DFT results

RPBE//r2SCAN+rVV10 gives the reaction Cu(acac)2 → Cu(acac)* + acac* (dissociative adsorption) on clean W(110) (surface cell area 1.13 nm²) (remark: not checked against measurements; other bonds change too) a ΔE_rxn from the separated reactants to the product of -2.66 eV.

r2SCAN+rVV10 gives an Ir(110)/m-HfO2(001) (P21/c)/Ir(110) capacitor under short-circuit boundary conditions (8 cation planes thick, clamped to the polar phase's lattice, twofold axis a along the polar phase's long axis, fcc Ir strained to fit the film, abrupt single-domain model, at the narrower of its two interfaces) (remark: not checked against measurements) an area-normalised count of contacts from film oxygen to electrode iridium of 6.4 per nm², a min. contact length (film O to electrode Ir) of 1.93 Å, a mean contact distance between the film's oxygen and the electrode's iridium atoms of 2.02 Å, an area-normalised count of contacts from film hafnium to electrode iridium of 21.7 per nm², a min. contact length (film Hf to electrode Ir) of 2.84 Å and a mean contact distance between the film's hafnium and the electrode's iridium atoms of 3.28 Å.

RPBE predicts that diffusion of the Si vacancy along the coincidence interface of C54 TiSi2(001) with N-terminated TiN(111) (7:19 surface cell match, 4.2° rotation, TiN strained by -3.1% and -3.6%, a < b < c setting) (remark: the same calculation in r2SCAN missed its lab check; an idealized interface) has an activation energy for migration along [110] of 1.01 eV, an in-plane migration barrier perpendicular to [110] of 1.01 eV, a lowest activation energy for migration along the boundary minus that in the bulk of 0.61 eV and a migration barrier in the easiest direction minus the bulk's, plus the segregation energy of -2.21 eV.

r2SCAN gives V_N near the Al2O3/Al0.25Ga0.75N(0001) interface (Ga-face (0001) Al0.25Ga0.75N/Al2O3 interface 1, 1.5 Å on the Al0.25Ga0.75N side, bonded to 1 Al + 3 Ga) (remark: one site in one model; the defect moves or rebonds away from this site; a lower state of another sort isn't counted; not converged with the cell's size; the same calculation in HSE06 missed its lab check) a Hubbard U of the defect level, U_eff, with q = +2 as the middle charge state of 0.03 eV.

PW6B95-D3(BJ)//ωB97X-D3(BJ) (ωB97X-V for some structures) predicts that the protonolysis channel of the gas-phase MoCl5 + CH3C(O)OH reaction leading to Mo(CH3C(O)O)Cl4 + HCl (remark: the same calculation in ωB97M-V missed its lab check on transition metals' reaction enthalpies) has a ΔH_rxn at 298 K of -22.2 kJ/mol.

HSE06 on r2SCAN geometries predicts that an O atom (bonded to 4 In; to 3 In, 1 Ga and 1 Zn without the defect; 1.73 Å from the defect) at an O vacancy (charge +2; the missing O was bonded to 4 In; nearest metals In at 2.2 Å, In at 2.4 Å, In at 2.5 Å, In at 2.8 Å and Zn at 3.3 Å) in a-In–Ga–Zn–O with cation ratio In:Ga:Zn = 3:1:1 (remark: such values missed their lab check; a learned potential made the glass; includes a lasting rearrangement of the glass; the sign means little, as η is near 1) has a C_Q(¹⁷O) of 1.01 MHz.

r2SCAN predicts that In_Mg-doped MgZnO2 (Pmc2_1, 3.12% of Mg sites, 6.6×10^20 cm^-3) (ordered alloy phase, periodic dopants in the neutral charge state, undoped r2SCAN lattice vectors, spin-orbit effects omitted) (remark: not checked against measurements) has a dopant-induced VB edge shift (host-core reference) of -0.016 eV, a retained spectral weight at the valence band maximum (VBM) of 97 %, a VBM weight on In of 0.0 %, an energy shift of the bottom of the conduction band on doping, with the cores of the host atoms lined up of -0.179 eV, a spectral weight retained by the conduction band edge of 94 % and an In share of the CB edge of 8.5 %.

PBEsol predicts that Zr at the Σ13 (431)[-111] symmetric tilt grain boundary in bcc Mo (1 solute atom per 1.01 nm²) (remark: only its sign in r2SCAN was checked against measurements) has a free-surface minus interface segregation energy per solute atom (Rice-Wang, negative = embrittling), with the most stable site on either fracture surface of -0.22 eV.

PBEsol gives the band of the bend of OH bonded to Hf and Si (the lower in wavenumber of 2 such; one mode per cell) at the reacting site before the step Hf-O-H* + InMe3 → Hf-O-InMe2* + CH4 (earlier: HfCl4 binds at O-H and loses Cl as HCl, then H2O replaces the grafted group's Cl with OH, releasing HCl (three times)) on α-cristobalite SiO2(101) slab bearing 4.9 single silanols (≡Si-OH) per square nanometer of surface (1.6 nm² supercell) (remark: not checked against measurements; less sure, as it couples to atoms that were held) an absolute IR intensity A per cell (E-field perpendicular to the surface) of 24 km/mol.

PBEsol on HSE06 geometries gives Si on Y's site in cubic Y2O3 (space group Ia-3) (charge +2, spin 1/2, on the Y site with 6 O at a mean 2.28 Å, about C1 symmetry, nucleus: O with 1 Si at 1.68 Å and 3 Y at 2.48 to 2.78 Å, 2.75 Å from the atom with the most spin) an isotropic part of the ¹⁷O hyperfine tensor of -5.24 MHz, a ¹⁷O anisotropic hfi parameter (A∥ − a)/2 of -14.6 MHz, a ¹⁷O NQCC of -3.24 MHz and an atomic spin population (Voronoi partitioning) of 0.093 electrons.

RPBE on rescaled rev-vdW-DF2 geometries predicts that Hf substituting for one Si atom at a depth of 0.4 Å in Si-terminated ZrSi2(021) (unit-cell axes c < a < b) (remark: the same calculation in rev-vdW-DF2 missed its lab check on pure metals) has a Hf_Si defect formation energy with chemical potentials from solid Hf and solid Si of 1.55 eV and a segregation energy ΔE_seg referenced to a like site 5.3 Å beneath the surface (negative values favour this site) of -0.62 eV.

RPBE gives a single O adatom on bare NiAl(110) (remark: the same calculation in r2SCAN+rVV10 missed its lab check on barriers) a lowest-barrier direction's hop activation energy of 0.903 eV.

r2SCAN+rVV10 predicts that a C atom (bonded to 2 H, C and Si) of intact adsorbed Si(nPr)(OMe)3 on hydroxylated anatase TiO2(001) surface (4.7 terminal OH/nm²) (coverage = 0.78/nm2) (remark: the real surface's full reconstruction is left out) has a smallest bond length d(C–H) of 1.09 Å, a longest C-H bond distance of 1.10 Å, a carbon–carbon bond length of 1.53 Å, a length of the C–Si bond of 1.87 Å and a height above the topmost non-hydrogen atom of the adsorbate-free surface of 2.1 Å.

PBEsol gives interstitial B at the metastable form of the coincidence interface of Si-terminated NiSi2(111) with N-terminated TiN(111) (area per solute 0.88 nm², supercell with 7:12 surface cells, rotation angle 10.9°, in-plane strains in TiN of -2.8% and -2.8%) (remark: the same calculation in r2SCAN missed its lab check; an idealized interface, with no sites tried inside the TiN; the clean interface may be only metastable; the conductor would break within itself first; the fracture surfaces are metastable) a free-surface minus interface segregation energy per solute atom (Rice-Wang, negative = embrittling), with the solute on the NiSi2 fracture surface of 0.68 eV.

rev-vdW-DF2//r2SCAN+rVV10 predicts that the reaction I* + H* → HI(g) (recombinative desorption) at the two atoms of one dimer (Ge-I and Ge-H) on otherwise clean Ge(001)-2×1 (2.56 nm² cell) (remark: not checked against measurements) has a ΔE_rxn (separated products) of 1.86 eV.

LAK on r2SCAN geometries gives a Ga atom (with a share of the trapped electrons; neighbours O at 1.90, 1.92 and 1.94 Å; nearest metal In at 2.65 Å; 1.74 Å from the defect) at an O vacancy with one H 3.2 Å away (charge -1; as H on metal; the missing O was bonded to 1 In and 2 Ga; the metals nearest to the vacant site are In at 1.7 Å, Ga at 1.7 Å, Ga at 2.2 Å, Ga at 2.6 Å and Ga at 3.5 Å) in a-In-Ga-O (cation ratio In:Ga = 1:1) (remark: such values missed their lab check; a learned potential made the glass; metals trap two of the electrons, and in HSE06 such forms are almost never as stable as charge +1; includes a lasting rearrangement of the glass) a C_Q(⁷¹Ga) of -26.5 MHz and an electric-field-gradient (EFG) asymmetry η of 0.51.

HSE06 predicts that the (Cl_O + Nb_Zr) complex in m-ZrO2 (charge-state-specific ground-state geometry) (remark: not checked against measurements) has a charge-state transition level (0/1-) referenced to the VBM of 5.02 eV, a pressure coefficient of the (0/-1) transition level relative to the valence band maximum of 11 meV/GPa and a pressure dependence of the (0/-1) level depth below EC, d(EC − ET)/dP of -15 meV/GPa.

r2SCAN gives interstitial Br in Ti2N (space group P42/mnm) (another low site, Br takes a site of N and pushes that atom out, Br next to 6 Ti, host N displaced off the lattice sites, 0.04 Å from the nearest ideal N site) a closest Br-Ti contact of 2.29 Å.

r2SCAN on HSE06 geometries gives Ag on Si's site in beta-Si3N4 (space group P63/m) (charge -2, spin 1/2, about Cs symmetry, nucleus: N with 2 Si at 1.66 to 1.67 Å and 1 Ag at 2.04 Å, 2.04 Å from the atom with the most spin) (remark: in a test radical the isotropic part was over 25% off the all-electron value) a ¹⁴N Fermi contact hyperfine constant of 47.7 MHz and a nitrogen-14 anisotropic hyperfine parameter (A∥ − a)/2 of 14.9 MHz.

LDA predicts that rs-AlN with 16.7 cation% Ga and 16.7 cation% Y (zero stress, one Al32Ga8Y8N48 special quasirandom structure (SQS)) (remark: the same calculation in r2SCAN+rVV10 missed its lab check) has an energy relative to the wurtzite phase of 301.7 meV per formula unit.

r2SCAN gives an H interstitial near the Al2SiO5/GaN(0001) interface (depth 5.1 Å in GaN from interface 2 (N-polar (000-1) GaN/Al2SiO5), q = +1: bonded to 1 N, q = -1: bonded to 3 Ga) (remark: one site in one model; a metastable level in HSE06; the same calculation in HSE06 missed its lab check) a thermodynamic charge transition level ε(0/-1) referenced to the GaN valence band maximum of 1.45 eV.

HSE06 on r2SCAN geometries predicts that a Zn atom (bonded to 4 O; 3.01 Å from the defect) at an O vacancy with one H 2.9 Å away (charge -1; as H on metal; the missing O was bonded to 1 In and 2 Ga; the metals nearest to the vacant site are Ga at 1.4 Å, Ga at 1.6 Å, In at 2.2 Å, Ga at 2.8 Å and Ga at 3.5 Å) in a-In–Ga–Zn–O with cation ratio In:Ga:Zn = 2:3:1 (remark: such values missed their lab check; a learned potential made the glass; metals trap two of the electrons, and in HSE06 such forms are almost never as stable as charge +1) has a ⁶⁷Zn quadrupole coupling constant (C_Q) of -28.0 MHz.

TASK on r2SCAN+rVV10 geometries gives WZ Al0.67Sc0.33N(0001) between (0001)-oriented ruthenium plates with no voltage across them (8 cation planes thick, ordered alloy with zigzag chains of the rarer cation, hcp Ru strained to fit the film, abrupt single-domain model, with 1/3 N added for each outermost cation at its top interface, polarized away from the top interface) (remark: not checked against measurements) a Δ(E_CBM − EF) at the top interface relative to the stoichiometric termination of 0.63 eV.

r2SCAN+rVV10 gives a shorted capacitor of tetragonal (P4mm) KNbO3 (001) between V(001) electrodes (16 cation planes thick, ending in NbO2 below and KO above, bcc V strained to fit the film, abrupt single-domain model, polarized away from the top interface, reached by spontaneous reversal from the opposite polarity, planes counted from the interface that the polarization points away from) (remark: not checked against measurements; the electrode is strained by up to 5.8%) an out-of-plane polar cation–anion displacement in cation layer 7 of 0.12 Å, an out-of-plane polar cation–anion displacement in cation layer 8 of 0.17 Å, an out-of-plane polar cation–anion displacement in cation layer 9 of 0.11 Å, an out-of-plane polar cation–anion displacement in cation layer 10 of 0.16 Å, an out-of-plane polar cation–anion displacement in cation layer 11 of 0.10 Å and an out-of-plane polar cation–anion displacement in cation layer 12 of 0.15 Å.

r2SCAN+rVV10 predicts that an O atom (bonded to 2 Si of the surface; O-surface Si 1.65 to 1.67 Å) of reacted RuO4 (split into ORu (on Si) and 3 × O (on Si)) on Si(100)-(2×1), with one NH2 and one H on each dimer, and every NH2 on the same side of the row (coverage 0.85 per nm²) (remark: other products may be lower) has a height above the topmost non-hydrogen atom of the adsorbate-free surface of -1.9 Å.

PBEsol on HSE06 geometries gives the (N_O + Zr_Al) complex in sapphire (Al2O3) (charge -1, spin 1/2, about C1 symmetry, nucleus: Zr with 1 N at 2.06 Å and 5 O at 2.07 to 2.22 Å, part of the defect and with the most spin) (remark: hardly checked against measurements for such a metal; much of the isotropic part may be the PAW potential's error; the isotropic part is numerically unsure by about 3 MHz; the orbital term is left out, and may be large; the isotropic part lacks core polarization) a ⁹¹Zr isotropic hyperfine coupling constant of 95.6 MHz.

rev-vdW-DF2//r2SCAN+rVV10 predicts that the etch step (*Ge)SiCl3 + *Ge-Cl → *Ge + *Ge + SiCl4(g) (SiCl4 leaving, with a neighbour's Cl; once the site has reacted with 2 Cl2) on (2×1) Si0.5Ge0.5(100) with one chlorine atom chemisorbed on each atom of the surface dimers (at the Si that starts bonded to Cl at 2.07, Cl at 2.07, Cl at 2.08, Cl at 2.68 and Ge at 2.55 Å, whose 2.55 Å bond breaks, 1.22 nm² cell) (remark: not checked against measurements; includes the strain of a crowded layer; may include the relief of strain in an etched pit; one random arrangement of the alloy) has a reaction energy with the products still on the surface, before desorption of -1.95 eV.

PBEsol predicts that randomly placed interstitial C atoms in CoSi2 (space group Fm-3m) (2.9 per 100 lattice sites, begun on the site that a learned potential chose) (remark: the interstitials may not be on their most stable site; not fully relaxed) has a smallest nearest-neighbour separation between carbon atoms of 3.05 Å, a smallest separation between any carbon atom and its nearest cobalt neighbour of 1.86 Å, a smallest separation between any carbon atom and its nearest silicon neighbour of 1.85 Å, a smallest nearest-neighbour separation between cobalt atoms of 2.65 Å, a smallest separation between any cobalt atom and its nearest silicon neighbour of 2.12 Å and a smallest nearest-neighbour separation between silicon atoms of 2.41 Å.

RPBE//rev-vdW-DF2 predicts that hfac* + H2O* → Hhfac* + OH* on Ir(100) (Hhfac: hexafluoroacetylacetone (enol), hfac: hexafluoroacetylacetonate) (remark: a lower minimum lies just before the saddle) has an ETS − EIS, with the reactants adsorbed separately as the initial state of 0.32 eV.

r2SCAN gives the (Ti_Hf + N_i) complex in monoclinic HfO2 (charge +3, atom: O with 1 N at 1.44 Å and 3 Hf at 2.32 to 2.34 Å, 1.4 Å from the defect) a net Bader charge on O in the ground state of -0.88 e and a Bader charge difference Δq of O (defective minus pristine crystal) of 0.47 e.

PBEsol on rescaled r2SCAN geometries predicts that C_i diffusion in WSi2 (space group I4/mmm) (remark: not checked against measurements) has a migration energy for three-dimensional diffusion excluding zero-point energy of 1.04 eV and an Em for 3D diffusion (incl. r2SCAN ZPE) of 0.98 eV.

r2SCAN gives monoclinic HfO2, space group P21/c, with Sr on 6.25% and Mo on 6.25% of cation sites (zero stress, one Hf28Sr2Mo2O64 special quasirandom structure (SQS)) (remark: not checked against measurements) a mean electronic dielectric constant of 4.76.